DFT results

Task: estimate the r2SCAN result for CdSnGeS4 (I-4).
Answer: ε_∞ 8.57